DFT results

[GGA-PBEsol] CsNaSe (space group P42/mmc) (remark: doubtful): mean electronic relative permittivity = 4.033, long-wavelength refractive index (mean over directions) = 2.008
[r2SCAN+D4] BaGa2O4 (barium gallate) (space group P21): mean electronic relative permittivity = 3.221, long-wavelength refractive index (mean over directions) = 1.795
[LDA] RbK2OCl (space group P4/mbm) (remark: doubtful): mean electronic relative permittivity = 3.038, long-wavelength refractive index (mean over directions) = 1.743
[r²SCAN] HfGeO4 (hafnium germanate) (space group I41/amd): mean electronic relative permittivity = 3.995, long-wavelength refractive index (mean over directions) = 1.999, birefringence (extraordinary less ordinary index) = 0.104